Ta2Te2O11 in C2/c, neutral O vacancy
functional: DFT (r2SCAN)
ΔM_tot per vacancy: 0.00 Bohr magnetons

KHTe2O6F2 in P1
functional: r²SCAN+rVV10
G-modulus: 12 GPa
elastic modulus (E): 32 GPa

ordered In1.5Al0.5S3 in I41/amd
functional: r²SCAN+rVV10
theoretical smallest valence-to-conduction band separation at the same k-point: 1.62 eV

CdAl in P63/mmc
functional: DFT (r2SCAN)
magnetization M: 0.00 μ_B/atom

NiIrSi4 in Aea2
functional: DFT (r2SCAN)
E_ad of H using r²SCAN: -0.61 eV

Li3SrAlO4 in P-1
functional: DFT (r2SCAN)
magnetization M: 0.00 μ_B/atom

Nb5GaGe3 (10-12) surface in P63/mcm
functional: DFT (r2SCAN)
E_surf: 1.85 J/m2

Ni3Ga2Al in P1, (010) surface, no spin
functional: DFT (r2SCAN)
E_surf: 1.66 J/m2